Simulation summary

Si(110), with one H on each top Si atom, after replacing 7.2 H per nm² by F, removal of one surface atom as SiF(g), 1.25 nm² cell by r2SCAN+rVV10 (remark: not checked against measurements; an upper bound) => lowest removal energy found among the sites, with any ligands supplied by the surface 5.43 eV
Br/Ru(0001) with 1.3 Br atoms nm⁻² adsorbed on the originally clean surface, removal of one surface atom as Ru(g), simulation cell with a 0.76 nm² cross-section parallel to the surface by RPBE//r2SCAN+rVV10 (remark: not checked against measurements; an upper bound) => lowest removal energy found among the sites, with any ligands supplied by the surface 7.37 eV
hydroxylated m-HfO2(001) (7.6 bridging OH/nm²) after adsorption of 5.7 HF/nm², removal of one surface atom as HfF4(g), simulation cell with a 1.05 nm² cross-section parallel to the surface by r2SCAN+rVV10 (remark: not checked against measurements; a rebuilt layer, which a real surface needn't reach; an upper bound) => lowest removal energy found among the sites, with any ligands supplied by the surface 7.56 eV
bare Rh(100) surface, removal of one surface atom as Rh(g), simulation cell with a 1.15 nm² cross-section parallel to the surface by rev-vdW-DF2//r2SCAN+rVV10 (remark: not checked against measurements; an upper bound) => lowest removal energy found among the sites, with any ligands supplied by the surface 6.83 eV